r²SCAN gives a Zn atom (bonded to 4 O; 3.61 Å from the defect) at an O vacancy holding one H (charge +1; as H on metal; the missing O was bonded to 4 Zn; nearest metals Zn at 2.0 Å, Zn at 2.1 Å, Zn at 2.2 Å, Zn at 2.6 Å and Zn at 3.6 Å) in amorphous In-Zn oxide (In:Zn = 1:5) (remark: such values missed their lab check; a learned potential made the glass; includes a lasting rearrangement of the glass) a ⁶⁷Zn quadrupolar coupling constant C_Q of 23.3 MHz and an electric field gradient asymmetry parameter of 0.31. transition-state theory on rev-vdW-DF2//r²SCAN+rVV10 predicts that the etch step *RuO2Cl + *Cl → RuO2Cl2(g) (the Ru is an adatom, and takes Cl from the terrace) on Ru(0001) with 4.0 Cl/nm² on the terrace (1.01 nm² supercell) (remark: not checked against measurements; a higher saddle may lie on the way; the products lie above the transition state) has a log10 of the rate constant for crossing the barrier (in s⁻¹) at 25 °C of 4.2, a log10 of the rate constant for crossing the barrier (in s⁻¹) at 250 °C of 8.0 and a log10 of the rate constant for crossing the barrier (in s⁻¹) at 600 °C of 10.0. RPBE + transition-state theory with r²SCAN vibrations predicts that complex of one Rh atom on an Al site and one Al vacancy in cubic RhAl (Pm3̄m, #221) (remark: the same calculation in r2SCAN missed its lab check on diffusion in compounds) has a log10 Dd (Dd in cm²/s, diffusivity of the defect itself, T = 300 °C) of -18.6. r²SCAN predicts that an In atom (bonded to 6 O; 3.77 Å from the defect) at interstitial H (charge -1; as H on metal; nearest metals Zn at 1.6 Å, Ga at 2.4 Å, Ga at 2.6 Å, Zn at 3.3 Å and Zn at 3.4 Å) in a-InGaZnO₄ obtained at a quenching rate of 270 K ps⁻¹ (remark: not checked against measurements; a learned potential made the glass; usually not the lowest form at this charge; includes a lasting rearrangement of the glass; without the cell's charged background, about 0.2 eV higher per unit of positive charge; with the core hole its sign may differ) has a ΔEB(In 1s, initial state) with respect to the pristine-film In average of -0.22 eV and an initial-state In 1s core-level shift (CLS) from the same atom's binding energy in the pristine structure of -0.04 eV. RPBE ΔSCF on r²SCAN+rVV10 geometries predicts that a Ge atom (in Ge2H5; bonded to 3 H and Ge) of reacted Ge2H6 (split into Ge2H5 (on Cu) and H (on Cu)) on adsorbate-free Cu(111) (adsorption density 1.14 nm⁻²) (remark: its lab check passed, but had no case like this; a 3p hole stands in for the 3d one; other products may be lower) has a Ge 3d5/2 binding energy (referenced to the Fermi level, calibrated to one measured line) of 29.73 eV. HSE06 predicts that interstitial Li in zinc-blende GeSi (F-43m) (ordered model, charge +1) has an interatomic separation r(Li-Ge) for the 4 Ge atoms closest to Li of 2.48 Å, a spring constant along the Li–Ge axis for each of the 4 nearest Ge atoms of 2.5 eV/Å², an interatomic separation r(Li-Si) for the 6 Si atoms closest to Li of 2.79 Å and a spring constant along the Li–Si axis for each of the 6 nearest Si atoms of 0.9 eV/Å². PBE0-D3(BJ) on r²SCAN+rVV10 geometries gives the reaction Si-O + HF → Si-F + H-O of one molecule with one Si-O bond in porous organosilicate glass (SiCOH) with a CH3:Si ratio of 2:3 (Si₂₇C₁₈O₄₅H₅₄ model) (single typical site: bond length 1.62 Å, Si under attack with 3 O and 1 C neighbors, departing O with 2 Si neighbors and a bond angle of 139°) (remark: the glass is a bond-switching model; the highest of 2 saddles) a theoretical gamma-point energy gap of the simulation cell at the TS geometry of 7.48 eV. transition-state theory on HSE06-D3(BJ)//r²SCAN+rVV10 predicts that the reaction [C8H17S]* + MoO2Cl2 → Cl* + [C8H17S]MoO2Cl at a full inhibitor layer of 1-octanethiol (bound by OctSH + OH* → C8H17S* + H2O; 4.5 per nm²) on amorphous Al2O3 with 7.2 OH per nm² (1.11 nm² cell, gas at 10 Pa) (remark: not checked against measurements; one patch of a glass that a learned potential made; the slab has a lower form; with estimated vibrations) has an Arrhenius activation energy for desorption of the gaseous product at 400 °C of 1.17 eV and a log10 k_des (k_des in s⁻¹) for the gaseous product at 400 °C of 10.7. r²SCAN with HSE06 band edges predicts that chromium incorporated on the niobium sublattice in B-Nb₂O₅ (remark: a charge may not be stable; this method missed its lab check on levels) has a zero-phonon line (ZPL) for hole capture at q = -1 of 2.24 eV, a Franck–Condon relaxation energy on hole trapping by the -1 charge state of 0.79 eV, an avg. phonon energy (h⁺ capture at q = -1) of 77 meV, a lower bound on the HR factor for hole capture at charge -1 of 10.3, a classical hole capture barrier (q = -1) of 0.67 eV and an emission linewidth at room temperature for hole capture by the -1 charge state of 0.61 eV. PBEsol on HSE06 geometries predicts that interstitial O in 4H-SiC (P63mc) (4H polytype, charge -1, spin 1/2, about Cs symmetry, nucleus: Si with 4 C at 1.87 to 1.89 Å, 2.73 Å from the atom with the most spin, mean of 2 alike) (remark: this charge is never the stable one; probably depends on the cell's size; rough, as it's sensitive to the k-mesh; the isotropic part lacks core polarization) has a ²⁹Si isotropic hyperfine coupling constant of -21.0 MHz and an anisotropic ²⁹Si hyperfine constant b (A∥ = a + 2b) of -1.52 MHz. r²SCAN gives an O atom (bonded to 4 In; 3.18 Å from the defect) at an O vacancy (charge +2; the missing O was bonded to 2 In and 2 Zn; nearest metals In at 2.5 Å, Zn at 2.6 Å, Zn at 2.6 Å, Zn at 2.6 Å and In at 2.7 Å) in amorphous mixed oxide of indium, gallium and zinc in the atomic proportions 5:1:6 (remark: not checked against measurements; a learned potential made the glass; without the cell's charged background, about 0.2 eV higher per unit of positive charge; with the core hole its sign may differ) a ΔEB(O 1s, initial state) with respect to the pristine-film O average of 0.01 eV and an initial-state O 1s core-level shift (CLS) from the same atom's binding energy in the pristine structure of 0.04 eV. transition-state theory on optB88-vdW//r²SCAN+rVV10 gives the reaction RuO4 → RuO4* (in which the surface's Si-N bond parts) on amorphous Si3N4 with 4.3 NH2 and 4.3 NH per nm² (1.16 nm² cell, gas at 10 Pa) (remark: r2SCAN+rVV10 missed its lab check on sticking probabilities; an electron probably moves on adsorption; an unconfirmed saddle; its edge-sharing tetrahedra may be unusually reactive; its electronic state is in doubt; one patch of a glass that a learned potential made; the slab has a lower form; with estimated vibrations) an activation energy of the reaction from the adsorbed state, from the local Arrhenius slope at 250 °C of 1.10 eV and a log10(k/s⁻¹) from the adsorbed state at 250 °C of 3.1. HSE06 ΔSCF on r²SCAN geometries gives a Ga atom (with a share of the trapped electrons; neighbours O at 1.86, 1.90, 1.91 and 1.99 Å; nearest metal In at 2.65 Å; 2.7 Å from the defect) at interstitial H (charge -1; as a hydroxyl; nearest metals Zn at 2.3 Å, In at 2.5 Å, Zn at 2.5 Å, In at 2.6 Å and Ga at 2.7 Å) in amorphous mixed oxide of indium, gallium and zinc in the atomic proportions 2:1:2 (remark: not checked against measurements; a learned potential made the glass; it may ionize in a larger cell; metals trap two of the electrons, and in HSE06 such forms are almost never as stable as charge +1; includes a lasting rearrangement of the glass; without the cell's charged background, about 0.2 eV higher per unit of positive charge) a Ga 2p core-level shift (CLS) from the mean Ga binding energy in the pristine film of -0.85 eV. HSE06//r²SCAN+rVV10 gives GaN(10-10), with one OH on each top Ga and one H on each top N (remark: a thin slab's edges, which may be those of its other face) an E_VBM − E_vac of -7.10 eV and a conduction band minimum relative to the vacuum level of -3.26 eV. HSE06 on r²SCAN geometries (VASP) predicts that He occupying an interstitial site at a (111) extrinsic fault in cubic Si (Fd3̄m, #227) (charge state 0, relative to its most stable bulk site) (remark: not checked against measurements) has a site energy at 0.4 Å from the fault center with 4 Si neighbors of 0.023 eV and a site energy at 3.1 Å from the fault center with 6 Si neighbors of -0.318 eV. HSE06 ΔSCF predicts that an N atom (bonded to 2 Si at 1.62 to 1.63 Å with an angle of 127°; 0.0 Å from the defect's centre; 5.1 Å into the amorphous Si3N4 from the interface) at an N dangling bond (backed by two Si) (charge -1; 5.1 Å into the amorphous Si3N4 from the interface) in a stack of SiO2 on Si3N4 (model 2) (remark: atoms' shifts narrowly missed their lab check; one small model of the interface) has a change in the same atom's N 1s binding energy on introducing the defect of -2.95 eV.